Calculated properties

With PBE, we obtain for the (10-10) surface plane of TiZrN2 [R-3m, No. 166] (5.4 Å film) a WF of 3.80 eV. With LDA, we obtain for V substituting for Mo in a sheet of MoSe2 (14.3% V) a WF of 5.47 eV. With PBEsol, we obtain for the (100) surface of NbAs2 [C2/m] (12.2 Å film) a WF of 4.69 eV. With PBEsol+D3(BJ), we obtain for the (100) surface plane of AlAg [P2/m, No. 10] (13.5 Å film) a WF of 4.24 eV. With PBE, we obtain for the (11-20) surface plane of R8 germanium (16.0 Å film, hydrogen-capped) (remark: doubtful) a WF of 4.14 eV. Calculations on a nanosheet of Sn3SiGeC3 [P3m1, No. 156] (2 layers) with vdW-DF2 (remark: doubtful) yield a WF of 4.05 eV. With PBE, we obtain for the (010) surface of marcasite-type RuAs2 [Pnnm] (9.3 Å film) (remark: doubtful: the k-mesh, or the interpolation on it, may be too coarse) a WF of 4.91 eV. With PBE, we obtain for the (010) surface plane of NbTiSi2 [Immm, No. 71] (9.1 Å film) a WF of 3.81 eV. With optB88-vdW, we obtain for a nanosheet of 1T-titanium diselenide (5 layers) a WF of 5.65 eV. With PBEsol, we obtain for the (10-10) surface plane of Pd2NiCo3Fe3 [P31m, No. 157] (3.8 Å film) a WF of 4.63 eV. With r2SCAN+rVV10, we obtain for the (100) surface plane of Pd2CaP2 [I4/mmm, No. 139] (6.2 Å film) a WF of 4.11 eV. With PBE, we obtain for the (010) surface plane of orthorhombic copper germanium selenide (5.9 Å film) a WF of 4.90 eV.